Computed values

Compound, Symmetry, System, Method, Remark, Result
4H-carborundum, P6_3mc, "iridium interstitial, 4H polytype, charge -1, atom: Ir with 4 C at 2.02 to 2.24 Å and 6 Si at 2.15 to 2.59 Å, part of the defect", r2SCAN ΔSCF, "such values missed their lab check, which had only other elements; the frozen core may make Ir's shifts too large", Ir 4f core-level binding energy shift relative to substitutional Ir on the Si site in charge state +1 -2.65 eV; Ir 4f initial-state CLS vs. Ir_Si (q = +1) -2.62 eV; final-state component of the Ir 4f CLS (vs. Ir_Si with q = +1) -0.03 eV
Ge at the coincidence interface of Rh(111) with N-terminated TiN(111), -, "most stable site, one solute atom per 1.00 nm², matched at 16:13 surface cells, rotated by 13.9°, TiN strained by -0.4% and -0.4%", DFT (r2SCAN), "an idealized interface, with no sites tried inside the TiN", nearest Rh neighbor distance of the Ge solute 2.64 Å; Bader partial charge of the Ge impurity atom 0.50 e; Voronoi volume V_V of solute Ge 13.6 Å^3